Within r2SCAN+rVV10//rev-vdW-DF2, the reaction chd* → cyclo[CH2CHCHCHCHCH]* + H* on Ru(0001) precovered with 1.3 dmpd per nm² (1.59 nm² cell, chd: 1,3-cyclohexadiene, dmpd: 2,4-dimethylpentadienyl) (remark: the same calculation in rev-vdW-DF2 missed its lab check on clean surfaces' barriers) is found to have an activation barrier relative to the adsorbed reactant of 0.18 eV.
Within HSE06, Te on O's site in monoclinic ZrO2 (space group P21/c) (charge -1, spin 1/2, on the O site with 3 Zr at a mean 2.09 Å, about C1 symmetry, nucleus: Zr with 7 O at 2.04 to 2.30 Å, 3.07 Å from the atom with the most spin) (remark: hardly checked against measurements for such a metal; much of the isotropic part may be the PAW potential's error; the isotropic part is numerically unsure by about 3 MHz; the orbital term is left out, and may be large; the isotropic part lacks core polarization) is found to have an isotropic hyperfine parameter a for zirconium-91 of 28.0 MHz.
Within PBEsol on rescaled r2SCAN geometries, one Cl atom captured by the B monovacancy in hafnium diboride (space group P6/mmm) (remark: not checked against measurements) is found to have a log₁₀ cv for 50% Cl trapping at 100 °C (cv in vacancies per host atom) of -86.2, a log₁₀ cv for 50% Cl trapping at 400 °C (cv in vacancies per host atom) of -48.1 and a log₁₀ cv for 50% Cl trapping at 800 °C (cv in vacancies per host atom) of -30.4.
As at the O position in alpha-alumina (space group R-3c) (total magnetization (μB): 0 for q = +3, 1 for q = +2, metastable minimum for q = +2) was studied in r²SCAN (remark: it has rearranged away from the named sites; one charge is never the lowest (negative U); this method missed its lab check), where its (2+/3+) charge transition level above the VBM equals 3.56 eV and its (2+/3+) charge transition level below the CBM equals 3.59 eV.
Within HSE06-D3(BJ)//r2SCAN+rVV10 with a ωB97M-V cluster correction, the etch step H(g) → H (on its neighbour Ge), with the surface's Ge-Ge parted (the first reaction of H• near the Ge-Ge back bond of (*Ge)2(*GeH)GeH) on Ge(100)-(2×1), with one H on each dimer atom (1.28 nm² cell) (remark: not checked against measurements) is found to have a reaction energy referenced to the separated reactants of -1.01 eV.
Co (space group P63/mmc) (under a constant hydrostatic pressure of 4 GPa, in tension along [0001], other stresses relaxed, stress and strain counted from the hydrostatic state) was studied in GGA-PBEsol (remark: past the first instability in PBEsol), where its bond length d of the most stretched Co–Co pair at a tensile strain of 27.5% equals 2.863 Å, its bond length d of the most stretched Co–Co pair at a tensile strain of 30% equals 2.905 Å, its bond length d of the most stretched Co–Co pair at a tensile strain of 32.5% equals 2.948 Å and its bond length d of the most stretched Co–Co pair at a tensile strain of 35% equals 2.991 Å.
an extra N atom in amorphous W64B20N16 (mean over cells, without zero-point energy) was studied in RPBE on rescaled r2SCAN geometries (remark: not checked against measurements; a site's energy may be too low, if the glass itself settled; a most stable site has a host atom moved to another place, and a lower one may have been missed; a cell of the glass isn't fully settled; a learned potential made the glass), where its energy of solution per solute atom at the most favorable site with respect to gas-phase N2 equals -0.69 eV.
Within r2SCAN on r2SCAN+rVV10 geometries, a surface In atom (bonded to 3 P, and to Cl of the adsorbate; 0.3 Å below the adsorbate-free surface's top heavy atom) beside reacted SiHCl3 (split into Cl2HSi (on P) and Cl (on In)) on pristine InP(110) (coverage 0.68 × 10¹⁴ cm⁻²) (remark: other products may be lower) is found to have a ground-state Bader charge of In of 1.09 e and a q_Bader(In) with the core hole (hole charge included) of 1.28 e.
Within rev-vdW-DF2, the band of the Si-O stretch of OH bonded to Si and Sn (one mode per cell) at the reacting site before the step Sn-O-H* + HfCl4 → Sn-O-HfCl3* + HCl (earlier: SnCl4 binds at O-H and loses Cl as HCl, then H2O replaces the grafted group's Cl with OH, releasing HCl (three times)) on (101) surface of α-cristobalite SiO2 with 4.9 Q³ silanols/nm² (in-plane cell area of 1.6 nm²) (remark: not checked against measurements) is found to have an infrared intensity per cell for polarization perpendicular to the surface of 40 km/mol.
Al2SeTe2 monolayer, α-In2Se3 structure, selenium-aluminum-tellurium-aluminum-tellurium from the bottom (vs. polar structure (tetrahedral metal below), oppositely polarized structure, lattice relaxed separately) was studied in r2SCAN+rVV10 (remark: not checked against measurements), where its total energy referenced to the polar state equals 81.71 meV per 5-atom cell.
Within RPBE, a single Co atom adsorbed on Ir(111) at a biaxial strain of −1.5% (remark: the same calculation in r2SCAN+rVV10 missed its lab check on metal adatoms) is found to have an adsorption energy referenced to the isolated gas-phase atom (negative if bound) of -3.348 eV.
A pair made of Al at the Y position and Hf at the Y position in cubic yttrium oxide (charge -1, on the Y site with 6 O at 2.25 to 2.33 Å and the Y site with 6 O at 2.28 Å, atom: Hf with 6 O at 1.97 to 2.21 Å, part of the defect) was studied in r²SCAN, where its ground-state Bader charge of Hf equals 2.59 e.
Ti on Si's site next to interstitial H in 4H-SiC (space group P63mc) (4H polytype, charge 0, spin 1/2, on the quasi-cubic site of Si, about Cs symmetry, nucleus: Ti with 1 H at 1.78 Å and 5 C at 1.98 to 2.55 Å, part of the defect and with the most spin) was studied in HSE06 (remark: transition-metal guests' couplings missed their lab check; this charge is never the stable one; much of the isotropic part may be the PAW potential's error; the orbital term is left out, and may be large), where its principal titanium-47 hyperfine parameter closest to zero equals 24.0 MHz, its principal titanium-47 hyperfine parameter of intermediate magnitude equals 24.6 MHz, its principal value of A(⁴⁷Ti) with the largest magnitude equals 62.5 MHz and its core spin-polarisation contribution to the ⁴⁷Ti Fermi contact term equals 45.6 MHz.
An O atom (of a hydroxyl; neighbours Ga at 2.01 Å (which has 5 O), Ga at 2.12 Å (6 O), In at 2.26 Å (5 O); H at 0.989 Å; 0.99 Å from the defect) at interstitial H (charge +1; as a hydroxyl; nearest metals Ga at 2.4 Å, Ga at 2.5 Å, Ga at 2.6 Å, Ga at 2.6 Å and In at 2.7 Å) in amorphous In-Ga-Zn-O (In:Ga:Zn = 1:4:1) (spectral broadening 1 eV, measured ZnO peak used as the energy calibration standard) was studied in r2SCAN with a full core hole (remark: not checked against measurements; a learned potential made the glass), where its maximum cross-section σ_max of the 1st of 2 O K-edge absorption peaks equals 1.32 Mb and its peak absorption cross section at the oxygen K edge (2nd peak out of 2) equals 0.89 Mb.
Within RPBE, Mg-doped Σ27 (115)[1-10] symmetric tilt grain boundary in fcc Cu (segregant areal density 1.0 nm^-2) (remark: the same calculation in r2SCAN missed its lab check; may depend on the cell's size) is found to have a min. E_seg, E(most stable segregation site) − E(most stable site in bulk Cu) of -0.43 eV.
A Ga atom (bonded to 4 O and 1 H; to 4 O without the defect; 1.73 Å from the defect) at interstitial H (charge -1; as H on metal; nearest metals Zn at 1.6 Å, Ga at 1.7 Å, Ga at 3.5 Å, In at 3.5 Å and In at 3.6 Å) in amorphous In-Ga-Zn oxide (In:Ga:Zn = 1:1:2) was studied in HSE06 on r2SCAN geometries (remark: such values missed their lab check; a learned potential made the glass; usually not the lowest form at this charge), where its ⁷¹Ga NMR quadrupolar coupling parameter C_Q equals 10.1 MHz.
SiF3N(CH3)2* → N(CH3)2* + SiF3* on the Si-terminated HfSi(210) surface (b < c < a) was studied in RPBE//rev-vdW-DF2 (remark: DFT didn't follow the whole path; the reactant is unbound in this method, so this means little), where its activation barrier relative to the adsorbed reactant equals 0.61 eV.
A surface O atom (bonded to Ti, and to Ti of the adsorbate; level with the adsorbate-free surface's top heavy atom; one of 2 alike) beside the adsorbed product of the step (O)2TiCl2* + H2O → (O)2TiCl(OH)* + HCl (earlier: TiCl4 binds at O-H and loses Cl as HCl, then the grafted group loses Cl as HCl to another O-H) on hydroxylated anatase TiO2(001) surface (4.7 terminal OH/nm²) (coverage 0.78 × 10¹⁴ cm⁻²) was studied in r2SCAN+rVV10 (remark: the real surface's full reconstruction is left out; the product may have lower forms), where its O–Ti bond length equals 1.80 Å and its O–Ti bond length to the adsorbate equals 1.78 Å.
Interstitial K in AlSb (space group F-43m) (with the pure elements as reservoirs) was studied in rev-vdW-DF2 with HSE06 band edges (remark: a lower state may be missing; not checked against measurements), where its defect formation energy E^f for a mid-gap Fermi level equals 1.37 eV and its stable charge state q at midgap EF equals 1 e.
the Ti-terminated C49 TiSi2(010) / 7 atomic planes of Ta-terminated rock-salt TaN(111) / Ti-terminated C49 TiSi2(010) junction (listed from the bottom up, matched at 8:12:8 surface cells, strained by up to 2.9%, each crystal's close-packed rows turned from the last one's by 11° then 11°) was studied in GGA-PBEsol (remark: the same calculation in r2SCAN missed its lab check; an idealized interface), where its Wad (TaN/upper TiSi2) equals 4.34 J/m^2.
One triplet O2 molecule in amorphous Si44O66 cell representing SiOₓ at x = 1.5 (most favorable site in one cell, center to nearest glass atom 2.83 Å before insertion, shortest contact after insertion 2.88 Å for O–O) was studied in r2SCAN+rVV10 (remark: not checked against measurements; the glass is a bond-switching model; the search can miss sites where the gas takes an electron or reacts), where its insertion energy (from the gas phase, negative when bound) equals -0.32 eV and its zero-point energy correction to the solution energy equals 0.03 eV.
Within r²SCAN, ruthenium dioxide (space group P42/mnm) (rutile structure, shear on the (010) plane in the [001] direction, remaining stresses relaxed to zero) (remark: run without spin, though a magnetic state lies lower at the highest stress) is found to have a separation of the ruthenium–oxygen neighbours most extended by the load when sheared to 0% strain of 1.984 Å, a separation of the ruthenium–oxygen neighbours most extended by the load when sheared to 1.4% strain of 1.988 Å, a separation of the ruthenium–oxygen neighbours most extended by the load when sheared to 3.5% strain of 1.994 Å, a separation of the ruthenium–oxygen neighbours most extended by the load when sheared to 7% strain of 2.004 Å, a separation of the ruthenium–oxygen neighbours most extended by the load when sheared to 10.5% strain of 2.015 Å and a separation of the ruthenium–oxygen neighbours most extended by the load when sheared to 14% strain of 2.026 Å.
Within DD-RSH-CAM, interstitial K in HfZrO4 (space group P21) (an ordered alloy) (remark: a lower state may be missing; the carriers may be the host's own; this method missed its lab check) is found to have a (0/1+) charge transition level above the VBM of 5.42 eV and a donor ionization energy (0/1+) of 1.31 eV.
An In atom (bonded to 5 O; 3.51 Å from the defect) at an O vacancy (charge 0; the missing O was bonded to 4 Zn; nearest metals Zn at 1.2 Å, Zn at 1.5 Å, Zn at 2.6 Å, Zn at 3.0 Å and Zn at 3.0 Å) in amorphous In-Zn oxide (In:Zn = 1:3) was studied in HSE06 on r2SCAN geometries (remark: such values missed their lab check, which had only other elements; a learned potential made the glass; it may ionize in a larger cell; includes a lasting rearrangement of the glass), where its C_Q (e²qQ/h) of ¹¹⁵In equals -106 MHz.
The reaction NH3(g) → NH2* + H* (dissociative adsorption; NH2 goes to the In atom and H to the N atom) at two bonded surface atoms (bare In and bare N) on clean InN(11-20) (1.40 nm² cell) was studied in RPBE//r2SCAN+rVV10 (remark: not checked against measurements), where its precursor-state adsorption energy before reaction (negative = bound) equals -0.91 eV and its energy of reaction, from isolated reactants to product equals -0.79 eV.
Al(Me-amd)(C2H5)2* → Al(C2H5)2* + Me-amd* on Al/Rh-terminated RhAl(110) (Me-amd: N,N'-dimethylacetamidinate) was studied in harmonic transition-state theory on RPBE//rev-vdW-DF2 (remark: only an estimate, as no saddle converged), where its log10 of the fraction of gas-phase collisions with the surface that lead to reaction at 300 °C equals -12.9.
CH3C(CH2)OH on Al-terminated NiAl(100) was studied in detailed balance with unit sticking on rev-vdW-DF2 (remark: this method missed its lab check on binding energies), where its log10 of the desorption rate constant in s⁻¹ at 200 °C equals -6.0, its log10 of the desorption rate constant in s⁻¹ at 300 °C equals -1.8 and its log10 of the desorption rate constant in s⁻¹ at 400 °C equals 1.1.
A Zn atom (bonded to 4 O at 1.86 to 2.21 Å) in amorphous ternary oxide containing gallium and zinc in a mole ratio of 1 to 2 (quenched, defect-free, sample ID 4) was studied in HSE06 on r2SCAN geometries (remark: such values missed their lab check; a learned potential made the glass), where its ⁶⁷Zn C_Q equals 44.6 MHz.
the reaction intermediate of HF attack, with H3O⁺, on the Ga-N bond of the GaN model cluster GaCl2(H2O)-NHGa(OH)2(H2O) in water (3 further explicit waters, etchant at 1 mol/L, its parts already together, a path on which the metal first binds the new group; at this point: with the bond whole and a new group other than water on the metal) was studied in ωB97M-V/SMD//B3LYP-D4, where its Ga–N(leaving group) Wiberg bond index equals 0.56, its IAO charge on the central Ga atom equals 1.09 e, its q_IAO(leaving N) equals -0.95 e and its bond order (Wiberg) of the new Ga–F linkage equals 0.49.
Be migration by the vacancy mechanism in OsAl (space group Pm-3m) (on Al's site, paired with a vacancy of Al) was studied in r²SCAN (remark: in the lowest pair an atom of Os has filled the Al vacancy and left its own site empty), where its Bader charge on Be in the most stable configuration equals 1.59 e, its Be magnetic moment in the lowest-energy configuration equals 0 μ_B, its relaxation volume Ω_rel of the lowest-energy state equals -5.0 Å3, its minimum Be-Os distance in the ground state equals 2.47 Å and its minimum Be-Al distance in the ground state equals 2.95 Å.
Within rev-vdW-DF2, an ordered monolayer of the carboxylic acid C8H8O2 (R-COOH → RCOO* + H*, R = benzyl, H* on a surface anion) on bare (001)-oriented monoclinic HfO2 surface (coverage 2.53 molecules nm⁻², 2 per surface cell) (remark: this kind of calculation missed its lab check; includes a rearrangement of the surface) is found to have a monolayer thickness d between the uppermost atoms of the uncoated substrate and of the molecules, neglecting H of 5.2 Å.
Within r²SCAN, Ga-site W with added H close to the a-SiO2/a-InGaZnO4 interface (d_int = 0.3 Å (in a-InGaZnO4, from interface #1)) (remark: one site in one model; the passivant doesn't stay bonded at the defect; its depth differs with its charge; this method missed its lab check) is found to have an O-H bond length, charge state +4 of 0.983 Å, a ν̃_harm(O-H), charge state +4 of 3335 cm⁻¹, an anharmonic O–H stretch-mode frequency at charge state +4 of 3016 cm⁻¹, a harmonic O-D stretching-mode wavenumber in the +4 charge state of 2428 cm⁻¹ and an anharmonic O-deuterium stretching vibrational frequency in the +4 charge state of 2261 cm⁻¹.